When the (100) face of CdK2SiTe4 (I-42m) (4.2 Å slab) is calculated with DFT (PBEsol), the CBM depth below vacuum is 3.3 eV.

When a two-dimensional crystal of LaH2Cl (R-3m) (2L) is calculated with PBEsol+D3, the CBM depth below vacuum is 3.8 eV.

We ran r2SCAN meta-GGA on the (11-20) surface of TlAsTe2 (R3m) (4.2 Å film) and found that its CBM depth below vacuum is 3.8 eV.

When the (11-20) surface of Rb2LiIrH6 (P-3m1) (11.8 Å film) is calculated with DFT (PBEsol), the CBM depth below vacuum is 1.7 eV.